DFT results

crystal, symmetry, functional, remark, result
Cu2InAlTe4, I-4, DFT-r2SCAN, -, lattice thermal conductivity along a at 300 K by the Boltzmann equation in r2SCAN 7.61 W/(m K); lattice thermal conductivity along b at 300 K by the Boltzmann equation in r2SCAN 7.61 W/(m K); lattice thermal conductivity along c at 300 K by the Boltzmann equation in r2SCAN 7.07 W/(m K); free path beyond which half of the heat is carried at 300 K by the Boltzmann equation in r2SCAN 152.5 nm; mean lattice thermal conductivity with one isotope of each element at 300 K by the Boltzmann equation in r2SCAN 7.54 W/(m K); share of the heat-carrying phonons' scattering that is by four-phonon collisions at 300 K by the Boltzmann equation in r2SCAN 15.5 %
Bi2SiO5, Cmc2_1, DFT-r2SCAN, -, lattice thermal conductivity along a at 300 K by the Boltzmann equation in r2SCAN 1.04 W/(m K); lattice thermal conductivity along b at 300 K by the Boltzmann equation in r2SCAN 1.68 W/(m K); lattice thermal conductivity along c at 300 K by the Boltzmann equation in r2SCAN 3.15 W/(m K); free path beyond which half of the heat is carried at 300 K by the Boltzmann equation in r2SCAN 3.9 nm; mean lattice thermal conductivity with one isotope of each element at 300 K by the Boltzmann equation in r2SCAN 1.96 W/(m K); share of the heat-carrying phonons' scattering that is by four-phonon collisions at 300 K by the Boltzmann equation in r2SCAN 20.5 %
KGe3As3, Pnma, DFT-r2SCAN, -, lattice thermal conductivity along a at 300 K by the Boltzmann equation in r2SCAN 0.88 W/(m K); lattice thermal conductivity along b at 300 K by the Boltzmann equation in r2SCAN 5.09 W/(m K); lattice thermal conductivity along c at 300 K by the Boltzmann equation in r2SCAN 0.49 W/(m K); free path beyond which half of the heat is carried at 300 K by the Boltzmann equation in r2SCAN 23.3 nm; mean lattice thermal conductivity with one isotope of each element at 300 K by the Boltzmann equation in r2SCAN 2.23 W/(m K); share of the heat-carrying phonons' scattering that is by four-phonon collisions at 300 K by the Boltzmann equation in r2SCAN 10.8 %
PdTiF6, R-3, DFT-r2SCAN, without scattering by spins, lattice thermal conductivity along a at 300 K by the Boltzmann equation in r2SCAN 4.22 W/(m K); lattice thermal conductivity along b at 300 K by the Boltzmann equation in r2SCAN 4.22 W/(m K); lattice thermal conductivity along c at 300 K by the Boltzmann equation in r2SCAN 5.89 W/(m K); mean lattice thermal conductivity with one isotope of each element at 300 K by the Boltzmann equation in r2SCAN 4.79 W/(m K); lattice thermal conductivity in its best direction at 300 K by the Boltzmann equation in r2SCAN 5.89 W/(m K)
LaSbS3, P2_1/c, r²SCAN+rVV10, -, lattice thermal conductivity along a at 300 K by the Boltzmann equation in r2SCAN 0.77 W/(m K); lattice thermal conductivity along b at 300 K by the Boltzmann equation in r2SCAN 1.14 W/(m K); lattice thermal conductivity along c at 300 K by the Boltzmann equation in r2SCAN 0.86 W/(m K); free path beyond which half of the heat is carried at 300 K by the Boltzmann equation in r2SCAN 7.4 nm; mean lattice thermal conductivity with one isotope of each element at 300 K by the Boltzmann equation in r2SCAN 0.89 W/(m K); share of the heat-carrying phonons' scattering that is by four-phonon collisions at 300 K by the Boltzmann equation in r2SCAN 16.0 %
zircon-type YAsO4, I4_1/amd, DFT-r2SCAN, -, lattice thermal conductivity along a at 300 K by the Boltzmann equation in r2SCAN 11.10 W/(m K); lattice thermal conductivity along b at 300 K by the Boltzmann equation in r2SCAN 11.10 W/(m K); lattice thermal conductivity along c at 300 K by the Boltzmann equation in r2SCAN 17.96 W/(m K); free path beyond which half of the heat is carried at 300 K by the Boltzmann equation in r2SCAN 36.6 nm; mean lattice thermal conductivity with one isotope of each element at 300 K by the Boltzmann equation in r2SCAN 13.40 W/(m K); share of the heat-carrying phonons' scattering that is by four-phonon collisions at 300 K by the Boltzmann equation in r2SCAN 5.7 %
ZnSb2O6, P4_2/mnm, DFT-r2SCAN, -, lattice thermal conductivity along a at 300 K by the Boltzmann equation in r2SCAN 18.99 W/(m K); lattice thermal conductivity along b at 300 K by the Boltzmann equation in r2SCAN 18.99 W/(m K); lattice thermal conductivity along c at 300 K by the Boltzmann equation in r2SCAN 19.87 W/(m K); free path beyond which half of the heat is carried at 300 K by the Boltzmann equation in r2SCAN 69.2 nm; mean lattice thermal conductivity with one isotope of each element at 300 K by the Boltzmann equation in r2SCAN 19.80 W/(m K); share of the heat-carrying phonons' scattering that is by four-phonon collisions at 300 K by the Boltzmann equation in r2SCAN 5.9 %
ZnWN2, P63/mmc, DFT-r2SCAN, -, lattice thermal conductivity along a at 300 K by the Boltzmann equation in r2SCAN 22.37 W/(m K); lattice thermal conductivity along b at 300 K by the Boltzmann equation in r2SCAN 22.37 W/(m K); lattice thermal conductivity along c at 300 K by the Boltzmann equation in r2SCAN 7.06 W/(m K); free path beyond which half of the heat is carried at 300 K by the Boltzmann equation in r2SCAN 20.2 nm; mean lattice thermal conductivity with one isotope of each element at 300 K by the Boltzmann equation in r2SCAN 18.34 W/(m K); share of the heat-carrying phonons' scattering that is by four-phonon collisions at 300 K by the Boltzmann equation in r2SCAN 20.0 %
YSc2N3, P-3m1, DFT-r2SCAN, -, lattice thermal conductivity along a at 300 K by the Boltzmann equation in r2SCAN 16.41 W/(m K); lattice thermal conductivity along b at 300 K by the Boltzmann equation in r2SCAN 16.41 W/(m K); lattice thermal conductivity along c at 300 K by the Boltzmann equation in r2SCAN 14.85 W/(m K); free path beyond which half of the heat is carried at 300 K by the Boltzmann equation in r2SCAN 39.7 nm; mean lattice thermal conductivity with one isotope of each element at 300 K by the Boltzmann equation in r2SCAN 15.89 W/(m K); share of the heat-carrying phonons' scattering that is by four-phonon collisions at 300 K by the Boltzmann equation in r2SCAN 5.5 %
AgCuHgSiTe4, I-4, DFT-r2SCAN, -, lattice thermal conductivity along a at 300 K by the Boltzmann equation in r2SCAN 1.27 W/(m K); lattice thermal conductivity along b at 300 K by the Boltzmann equation in r2SCAN 1.27 W/(m K); lattice thermal conductivity along c at 300 K by the Boltzmann equation in r2SCAN 1.27 W/(m K); free path beyond which half of the heat is carried at 300 K by the Boltzmann equation in r2SCAN 96.0 nm; mean lattice thermal conductivity with one isotope of each element at 300 K by the Boltzmann equation in r2SCAN 1.29 W/(m K); share of the heat-carrying phonons' scattering that is by four-phonon collisions at 300 K by the Boltzmann equation in r2SCAN 22.9 %
chalcopyrite CuAlS2, I-42d, DFT-r2SCAN, -, lattice thermal conductivity along a at 300 K by the Boltzmann equation in r2SCAN 7.13 W/(m K); lattice thermal conductivity along b at 300 K by the Boltzmann equation in r2SCAN 7.13 W/(m K); lattice thermal conductivity along c at 300 K by the Boltzmann equation in r2SCAN 6.90 W/(m K); free path beyond which half of the heat is carried at 300 K by the Boltzmann equation in r2SCAN 318.9 nm; mean lattice thermal conductivity with one isotope of each element at 300 K by the Boltzmann equation in r2SCAN 7.08 W/(m K); share of the heat-carrying phonons' scattering that is by four-phonon collisions at 300 K by the Boltzmann equation in r2SCAN 14.2 %
SrGa(BO3)F2, P-62c, DFT-r2SCAN, -, lattice thermal conductivity along a at 300 K by the Boltzmann equation in r2SCAN 1.06 W/(m K); lattice thermal conductivity along b at 300 K by the Boltzmann equation in r2SCAN 1.06 W/(m K); lattice thermal conductivity along c at 300 K by the Boltzmann equation in r2SCAN 1.63 W/(m K); free path beyond which half of the heat is carried at 300 K by the Boltzmann equation in r2SCAN 2.8 nm; mean lattice thermal conductivity with one isotope of each element at 300 K by the Boltzmann equation in r2SCAN 1.29 W/(m K); share of the heat-carrying phonons' scattering that is by four-phonon collisions at 300 K by the Boltzmann equation in r2SCAN 27.3 %
AgZnGaS3, Cm, DFT-r2SCAN, -, lattice thermal conductivity along a at 300 K by the Boltzmann equation in r2SCAN 2.76 W/(m K); lattice thermal conductivity along b at 300 K by the Boltzmann equation in r2SCAN 3.70 W/(m K); lattice thermal conductivity along c at 300 K by the Boltzmann equation in r2SCAN 2.74 W/(m K); free path beyond which half of the heat is carried at 300 K by the Boltzmann equation in r2SCAN 103.7 nm; mean lattice thermal conductivity with one isotope of each element at 300 K by the Boltzmann equation in r2SCAN 3.17 W/(m K); share of the heat-carrying phonons' scattering that is by four-phonon collisions at 300 K by the Boltzmann equation in r2SCAN 27.5 %
K4HgP2, R-3m, r²SCAN+rVV10, -, lattice thermal conductivity along a at 300 K by the Boltzmann equation in r2SCAN 1.48 W/(m K); lattice thermal conductivity along b at 300 K by the Boltzmann equation in r2SCAN 1.48 W/(m K); lattice thermal conductivity along c at 300 K by the Boltzmann equation in r2SCAN 1.45 W/(m K); free path beyond which half of the heat is carried at 300 K by the Boltzmann equation in r2SCAN 30.3 nm; mean lattice thermal conductivity with one isotope of each element at 300 K by the Boltzmann equation in r2SCAN 1.47 W/(m K); share of the heat-carrying phonons' scattering that is by four-phonon collisions at 300 K by the Boltzmann equation in r2SCAN 9.9 %
CrGeO4, I4_1md, DFT-r2SCAN, without scattering by electrons or spins, lattice thermal conductivity along a at 300 K by the Boltzmann equation in r2SCAN 24.70 W/(m K); lattice thermal conductivity along b at 300 K by the Boltzmann equation in r2SCAN 24.70 W/(m K); lattice thermal conductivity along c at 300 K by the Boltzmann equation in r2SCAN 32.20 W/(m K); mean lattice thermal conductivity with one isotope of each element at 300 K by the Boltzmann equation in r2SCAN 27.87 W/(m K); lattice thermal conductivity in its best direction at 300 K by the Boltzmann equation in r2SCAN 32.20 W/(m K)
Ag2BeSiTe4, I-4, r²SCAN+rVV10, -, lattice thermal conductivity along a at 300 K by the Boltzmann equation in r2SCAN 1.59 W/(m K); lattice thermal conductivity along b at 300 K by the Boltzmann equation in r2SCAN 1.59 W/(m K); lattice thermal conductivity along c at 300 K by the Boltzmann equation in r2SCAN 1.32 W/(m K); free path beyond which half of the heat is carried at 300 K by the Boltzmann equation in r2SCAN 40.3 nm; mean lattice thermal conductivity with one isotope of each element at 300 K by the Boltzmann equation in r2SCAN 1.51 W/(m K); share of the heat-carrying phonons' scattering that is by four-phonon collisions at 300 K by the Boltzmann equation in r2SCAN 23.0 %